First-principles data

1. nickel monoaluminide (NiAl) in Pm-3m, In randomly substituted for Al, c = 6.1/100 per lattice site, or 12% relative to Al sites only: PBEsol g(E<sub>F</sub>), electronic density of states per atom at the Fermi level 0.40 states/(eV atom)
2. hexagonal boron nitride, complex of a N-on-B antisite and O substituting for N, +1 charge state, lattice parameters fixed at experimental values: r2SCAN (remark: such values missed their lab check, which had only other elements) ΔE<sub>B</sub>(B 1s) relative to the perfect crystal (initial state, mean of 2 atoms 1.9 Å from the defect centre) 1.50 eV, initial-state chemical shift of the boron 1s binding energy for one atom 2.5 Å from the centre of the defect, referenced to the perfect lattice 1.93 eV, initial-state chemical shift of the boron 1s binding energy for one atom 2.6 Å from the centre of the defect, referenced to the perfect lattice 1.89 eV, ΔE<sub>B</sub>(B 1s) relative to the perfect crystal (initial state, mean of 2 atoms 3.3 Å from the defect centre) 1.43 eV, initial-state chemical shift of the boron 1s binding energy for one atom 3.4 Å from the centre of the defect, referenced to the perfect lattice 0.51 eV, initial-state chemical shift of the boron 1s binding energy for one atom 3.6 Å from the centre of the defect, referenced to the perfect lattice 0.62 eV
3. gas-phase dissociation PdCpH → PdH + Cp: r2SCAN-D4//ωB97X-D3(BJ) (remark: not checked against measurements) bond dissociation energy D_0 2.12 eV
4. the reaction CO2* → CO* + O* on Rh(111) precovered with 9.9 O per nm², 1.01 nm² cell: rev-vdW-DF2 (remark: not checked against measurements; the layer rearranges into a higher form than its reference, and a lower one may exist; the search may have missed a lower arrangement of the layer) energy of reaction with all species adsorbed separately 1.16 eV
5. clean m-HfO<sub>2</sub>(-111), reaction TiCl4 → TiCl3* + Cl* (dissociative adsorption), periodic cell with a 1.31 nm² cross section: r2SCAN+rVV10 vibrational zero-point contribution to the energy barrier from the adsorbed state 0.01 eV, vibrational zero-point contribution to the saddle-point energy relative to the reactants at infinite separation 0.03 eV, ZPE correction to the pre-reaction adsorption energy 0.03 eV, zero-point energy correction to ΔE<sub>rxn</sub> (separated reactants → product) 0.04 eV
6. α-aluminum oxide in R-3c, complex of Ge substituting for Al and La substituting for Al, charge 0, spin 1/2, about C1 symmetry, nucleus: Al with 6 O at 1.80 to 2.01 Å, 3.03 Å from the atom with the most spin: PBEsol on HSE06 geometries (remark: this charge is never the stable one; the isotropic part lacks core polarization) a<sub>iso</sub>(²⁷Al) -3.41 MHz, axial part b of the aluminum-27 hyperfine interaction (A∥ = A<sub>iso</sub> + 2b) 0.44 MHz
7. Al(CH3)2Cp adsorbed on Al/Ru-terminated RuAl(110): rev-vdW-DF2 (remark: this method missed its lab check on binding energies; an adsorbate's ring lies on the surface, and has nearly left its metal; some starts fell apart, so it may be short-lived) G<sub>ads</sub> (harmonic), 10 Pa, 200 °C -1.49 eV, G<sub>ads</sub> (harmonic), 10 Pa, 300 °C -1.15 eV, G<sub>ads</sub> (harmonic), 10 Pa, 400 °C -0.82 eV
8. Ta2N in P-3m1, free-standing 1.87 nm thick (01-11) film, 24 atomic layers, both faces Ta-terminated and cut 0.18 Å above the next N layer, 300 K, current along [11-2-3]: RPBE on rescaled r2SCAN geometries (remark: not checked against measurements) ballistic conductance per unit width 14.0 G₀/nm, conductance per unit cross-section in the ballistic limit 0.573 ×10¹⁵ S/m², area-normalized ballistic conductance relative to bulk 0.684, (σ/τ)/(σ/τ)_bulk at equal constant τ 0.389
9. a-SiO<sub>2</sub> with 4.1 OH/nm², etch step (*O)2Si(OH)2 + HF(g) → (*O)2SiF(OH) + H2O(g) (HF replacing OH), initial first coordination shell of one Si: four O neighbors at 1.60, 1.63, 1.64, 1.64 Å, in-plane cell area 1.45 nm²: ωB97M-V//r2SCAN+rVV10 with a CCSD(T) cluster correction (remark: not checked against measurements; one patch of a glass that a learned potential made; one site of one small amorphous model; the surface is metastable, as it has a lower form) ΔE<sub>ads</sub> before reaction (negative if bound) -0.69 eV
10. bare monoclinic WO3(001), etch step *W + *OH + HBr(g) → *W-Br + H2O(g) (HBr turning OH into H2O; once the site has reacted with 1 HBr), 1.08 nm² cell: rev-vdW-DF2//r2SCAN+rVV10 (remark: not checked against measurements; other bonds change too) reaction energy from the separated reactants to the separated products, at the best site found 0.23 eV
11. disilicon dinitride oxide (Si<sub>2</sub>N<sub>2</sub>O) in Cmc2<sub>1</sub>, O-on-N antisite, N↑ − N↓ equivalent to 0 μB at q = +1 and 1 μB at q = 0: HSE06 + one-dimensional multiphonon theory (remark: one charge is never the lowest (negative U); one vibration describes it poorly; from an extrapolated curve; other routes probably dominate; such values missed their lab check badly, and real capture can be far faster) direct NMP electron capture cross section, 300 K, charge state +1 8.1e-18 cm², direct NMP electron capture cross section, 150 K, charge state +1 2.7e-20 cm², direct NMP electron capture cross section, 450 K, charge state +1 1.4e-16 cm², electron capture coefficient C<sub>n</sub> at 300 K by direct multiphonon capture, initial charge state +1 1.4e-10 cm³/s, local Arrhenius activation energy of the electron-capture cross-section σ<sub>n</sub> at about 300 K, trap charge +1 before capture 0.20 eV
12. (110) face of zinc-blende ZnS covered with one H<sub>2</sub>S per outermost zinc atom, with one in three molecules dissociated into SH and H, band of the S-H stretch of hydrogen-bonded SH2 bonded to Zn (the lower in wavenumber of 2 such; one mode per cell) at the reacting site before the step S-H* + MoO2Cl2 → S-MoO2Cl* + HCl, lateral cell size 1.2 nm²: rev-vdW-DF2 mean length of the bonds involved in the stretch 1.396 Å